DFT results

r²SCAN+rVV10 run on rearranged bare-surface C54-TiSi2(001) with 7.7 F atoms per nm² adsorbed, 1.57 nm² supercell (remark: a rebuilt layer, which a real surface needn't reach; from a provisional projection) finished: mean Ti–F ICOHP for added F bonded to 1 Si and 1 Ti = -1.69 eV, mean ICOBI bond order per F–Ti bond for added F bonded to 1 Si and 1 Ti = 0.17, mean ICOHP(F–Si) for added F with 1 Si and 1 Ti neighbours = -7.73 eV, mean ICOBI bond order per F–Si bond for added F bonded to 1 Si and 1 Ti = 0.57